DFT results

MS-PBEl gives the (0001) surface plane of rubidium hafnium chloride (space group R-3, no. 148) (film 11.6 angstroms in thickness) a calculated VBM–CBM gap of 4.6 eV.
HSE predicts that SnGe5C2 (space group Cm, no. 8) has a D(E) averaged from about 0.4 eV below to about 0.4 eV above E_F of 0.019 states/eV per atom.
HSE gives the (001) surface plane of beta-zinc molybdate (film 4.9 angstroms in thickness) a mean nearest-neighbour distance of 1.777 Å, a slab thickness d between the centres of the outermost atoms of 4.145 Å and a closest atom–atom distance of 1.750 Å.
EAM (force field) gives Fe5Pt2PdNi2 (space group P4mm, no. 99) a bulk modulus K of 173 GPa.